Simulation summary

compound, symmetry, method, result
GdAg3P2S8, C2/c, DFT-r2SCAN, 4d orbital population per Ag atom (occupied states) 9.9; band center ε_4d − E_VBM of occupied Ag states -3.06 eV; 5d orbital population per Gd atom (occupied states) 1.8; 4f orbital population per Gd atom (occupied states) 7.1; band center ε_4f − E_VBM of occupied Gd states -4.86 eV; 3p orbital population per P atom (occupied states) 2.8
ordered PdSn0.5Ge0.5, P2_1/m, DFT-r2SCAN, 4s orbital population per Ge atom (occupied states) 1.5; barycentre of the filled part of the Ge 4s band referenced to the Fermi energy -8.79 eV; 4p orbital population per Ge atom (occupied states) 2.6; barycentre of the filled part of the Ge 4p band referenced to the Fermi energy -3.73 eV
C21H13N3O2, P-1, r2SCAN+rVV10, 2p orbital population per N atom (occupied states) 3.1; band center ε_2p − E_VBM of occupied N states -5.20 eV
CmBr2, P6_3/mmc, r2SCAN+rVV10, occupation number n_6d per Cm atom 2.1; occupation number n_5f per Cm atom 7.1; mean energy of filled Cm 5f states referenced to the top of the valence band -4.45 eV; 4p orbital population per Br atom (occupied states) 5.2; band center ε_4p − E_VBM of occupied Br states -4.78 eV
BiFePtO6, P-31c, r2SCAN+U, 5d orbital population per Pt atom (occupied states) 7.5; barycentre of the filled part of the Pt 5d band referenced to the Fermi energy -4.17 eV; 2p orbital population per O atom (occupied states) 4.9; barycentre of the filled part of the O 2p band referenced to the Fermi energy -3.52 eV
Pd3Ag2Sb2, R-3m, DFT-r2SCAN, 4d orbital population per Pd atom (occupied states) 9.4; barycentre of the filled part of the Pd 4d band referenced to the Fermi energy -3.29 eV; 4d orbital population per Ag atom (occupied states) 9.9; barycentre of the filled part of the Ag 4d band referenced to the Fermi energy -4.85 eV; 5s orbital population per Sb atom (occupied states) 1.7; barycentre of the filled part of the Sb 5s band referenced to the Fermi energy -9.81 eV
Zr2BCl2, R-3m, r2SCAN+rVV10, 4d orbital population per Zr atom (occupied states) 2.7; barycentre of the filled part of the Zr 4d band referenced to the Fermi energy -2.94 eV; 2p orbital population per B atom (occupied states) 2.6; barycentre of the filled part of the B 2p band referenced to the Fermi energy -2.06 eV; 3p orbital population per Cl atom (occupied states) 5.3; barycentre of the filled part of the Cl 3p band referenced to the Fermi energy -5.47 eV
La6SbAs2Te3, C2/m, r2SCAN+rVV10, 5d orbital population per La atom (occupied states) 2.1; 4f orbital population per La atom (occupied states) 0.2; barycentre of the filled part of the La 4f band referenced to the Fermi energy -2.19 eV; 5s orbital population per Sb atom (occupied states) 1.5; barycentre of the filled part of the Sb 5s band referenced to the Fermi energy -9.25 eV; 5p orbital population per Sb atom (occupied states) 3.7
Ba2CaCuCr2F14, C2/c, r2SCAN+U, 2p orbital population per F atom (occupied states) 5.7; band center ε_2p − E_VBM of occupied F states -3.57 eV
Sb2TeSe5, Cmcm, r2SCAN+rVV10, 4p orbital population per Se atom (occupied states) 4.4; barycentre of the filled part of the Se 4p band referenced to the Fermi energy -2.49 eV
CaAg4Au4, I4/mmm, DFT-r2SCAN, 4d orbital population per Ag atom (occupied states) 9.9; barycentre of the filled part of the Ag 4d band referenced to the Fermi energy -4.80 eV; 5d orbital population per Au atom (occupied states) 9.8; barycentre of the filled part of the Au 5d band referenced to the Fermi energy -4.43 eV
C13H11N3O5, P21, r2SCAN+rVV10, 2p orbital population per C atom (occupied states) 2.6; band center ε_2p − E_VBM of occupied C states -4.93 eV; 1s orbital population per H atom (occupied states) 0.6; band center ε_1s − E_VBM of occupied H states -5.51 eV; 2p orbital population per O atom (occupied states) 4.4; band center ε_2p − E_VBM of occupied O states -4.13 eV
C9H12CuN4O4, P-1, r2SCAN+rVV10, 2p orbital population per N atom (occupied states) 3.6; band center ε_2p − E_VBM of occupied N states -4.79 eV; 1s orbital population per H atom (occupied states) 0.6; band center ε_1s − E_VBM of occupied H states -5.92 eV
K3Nb3Si2O13, P-62c, DFT-r2SCAN, 3p orbital population per K atom (occupied states) 6.0; band center ε_3p − E_VBM of occupied K states -11.57 eV; 4d orbital population per Nb atom (occupied states) 2.5; band center ε_4d − E_VBM of occupied Nb states -3.69 eV; 3p orbital population per Si atom (occupied states) 0.9; band center ε_3p − E_VBM of occupied Si states -4.49 eV
Y2HfFe9, R-3m, DFT-r2SCAN, 4d orbital population per Y atom (occupied states) 2.4; barycentre of the filled part of the Y 4d band referenced to the Fermi energy -1.88 eV; 5d orbital population per Hf atom (occupied states) 3.0; barycentre of the filled part of the Hf 5d band referenced to the Fermi energy -2.29 eV; 3d orbital population per Fe atom (occupied states) 6.8; barycentre of the filled part of the Fe 3d band referenced to the Fermi energy -2.33 eV
RbYHgCl6, P-31c, r2SCAN+rVV10, 4p orbital population per Rb atom (occupied states) 6.0; band center ε_4p − E_VBM of occupied Rb states -8.42 eV; 4d orbital population per Y atom (occupied states) 1.6; 5d orbital population per Hg atom (occupied states) 10; band center ε_5d − E_VBM of occupied Hg states -4.87 eV; 3p orbital population per Cl atom (occupied states) 5.6
ordered La3PTe1.5Se0.5, C2/m, r2SCAN+rVV10, 5d orbital population per La atom (occupied states) 2.1; 4f orbital population per La atom (occupied states) 0.2; barycentre of the filled part of the La 4f band referenced to the Fermi energy -2.32 eV; 3p orbital population per P atom (occupied states) 3.7; barycentre of the filled part of the P 3p band referenced to the Fermi energy -2.73 eV; 5s orbital population per Te atom (occupied states) 1.6
Ba2TiTe4, P2_1/m, r2SCAN+rVV10, 5p orbital population per Te atom (occupied states) 4.9; band center ε_5p − E_VBM of occupied Te states -1.68 eV
CaMn2Bi2, P-3m1, r2SCAN+rVV10, 3d orbital population per Mn atom (occupied states) 5.4; band center ε_3d − E_VBM of occupied Mn states -3.90 eV; 6s orbital population per Bi atom (occupied states) 1.8; band center ε_6s − E_VBM of occupied Bi states -11.26 eV; 6p orbital population per Bi atom (occupied states) 4.6; band center ε_6p − E_VBM of occupied Bi states -2.67 eV
AgAl5, P4/mmm, DFT-r2SCAN, 4d orbital population per Ag atom (occupied states) 9.7; barycentre of the filled part of the Ag 4d band referenced to the Fermi energy -5.96 eV; 3p orbital population per Al atom (occupied states) 2.1; barycentre of the filled part of the Al 3p band referenced to the Fermi energy -4.44 eV
Pd5PtIn2, Pbam, DFT-r2SCAN, 4d orbital population per Pd atom (occupied states) 9.3; barycentre of the filled part of the Pd 4d band referenced to the Fermi energy -2.54 eV; 5d orbital population per Pt atom (occupied states) 9.1; barycentre of the filled part of the Pt 5d band referenced to the Fermi energy -2.74 eV; 5s orbital population per In atom (occupied states) 1.1; barycentre of the filled part of the In 5s band referenced to the Fermi energy -6.04 eV
Cu2InF8, C2/m, DFT-r2SCAN, 2p orbital population per F atom (occupied states) 5.6; barycentre of the filled part of the F 2p band referenced to the Fermi energy -3.28 eV
C8H4N8Tl2, C2/c, r2SCAN+rVV10, 2p orbital population per N atom (occupied states) 3.3; band center ε_2p − E_VBM of occupied N states -4.24 eV; 1s orbital population per H atom (occupied states) 0.7; band center ε_1s − E_VBM of occupied H states -5.80 eV
GdBiCu2O2Se2, P4mm, DFT-r2SCAN, 4p orbital population per Se atom (occupied states) 4.9; band center ε_4p − E_VBM of occupied Se states -3.50 eV
Y2Cu2Al, P4/mbm, DFT-r2SCAN, 4d orbital population per Y atom (occupied states) 2.2; barycentre of the filled part of the Y 4d band referenced to the Fermi energy -2.11 eV; 3d orbital population per Cu atom (occupied states) 9.7; barycentre of the filled part of the Cu 3d band referenced to the Fermi energy -3.42 eV; 3p orbital population per Al atom (occupied states) 2.5; barycentre of the filled part of the Al 3p band referenced to the Fermi energy -1.99 eV
RhRuTaO6, P4_2nm, DFT-r2SCAN, 2p orbital population per O atom (occupied states) 4.9; band center ε_2p − E_VBM of occupied O states -4.61 eV
NiMn(PO4)2, R3, r2SCAN+U, 2p orbital population per O atom (occupied states) 5.0; band center ε_2p − E_VBM of occupied O states -3.53 eV
Rb3AuPb4, Pmmn, DFT-r2SCAN, 4p orbital population per Rb atom (occupied states) 6.0; band center ε_4p − E_VBM of occupied Rb states -12.43 eV; 5d orbital population per Au atom (occupied states) 9.7; band center ε_5d − E_VBM of occupied Au states -3.92 eV; 6s orbital population per Pb atom (occupied states) 1.7; band center ε_6s − E_VBM of occupied Pb states -7.92 eV
Sc7Mg2Co2, Imm2, DFT-r2SCAN, 3d orbital population per Sc atom (occupied states) 1.9; barycentre of the filled part of the Sc 3d band referenced to the Fermi energy -1.25 eV; 3d orbital population per Co atom (occupied states) 7.9; barycentre of the filled part of the Co 3d band referenced to the Fermi energy -1.96 eV
Ca3AuSn3Bi2, P-62m, r2SCAN+rVV10, 6s orbital population per Bi atom (occupied states) 1.8; barycentre of the filled part of the Bi 6s band referenced to the Fermi energy -11.18 eV; 6p orbital population per Bi atom (occupied states) 4.1; barycentre of the filled part of the Bi 6p band referenced to the Fermi energy -2.68 eV
K3PaTa2O9, P-3m1, DFT-r2SCAN, 5d orbital population per Ta atom (occupied states) 2.3; band center ε_5d − E_VBM of occupied Ta states -3.44 eV; 2p orbital population per O atom (occupied states) 4.9; band center ε_2p − E_VBM of occupied O states -2.00 eV
TiFeIrSn, F-43m, DFT-r2SCAN, 3d orbital population per Ti atom (occupied states) 2.9; barycentre of the filled part of the Ti 3d band referenced to the Fermi energy -2.36 eV; 3d orbital population per Fe atom (occupied states) 6.9; barycentre of the filled part of the Fe 3d band referenced to the Fermi energy -1.92 eV; 5d orbital population per Ir atom (occupied states) 8.1; barycentre of the filled part of the Ir 5d band referenced to the Fermi energy -3.39 eV